Computed values

We ran r2SCAN on Ag (space group Fm-3m) (in tension along [111], other stresses relaxed) (remark: past the first instability in r2SCAN) and found that its distance between the Ag-Ag neighbours that the load stretches most (at 10% tensile strain) is 3.081 Å, its distance between the Ag-Ag neighbours that the load stretches most (at 12.5% tensile strain) is 3.128 Å, its distance between the Ag-Ag neighbours that the load stretches most (at 15% tensile strain) is 3.176 Å, its distance between the Ag-Ag neighbours that the load stretches most (at 17.5% tensile strain) is 3.225 Å, its distance between the Ag-Ag neighbours that the load stretches most (at 20% tensile strain) is 3.275 Å and its distance between the Ag-Ag neighbours that the load stretches most (at 21.3% tensile strain) is 3.301 Å.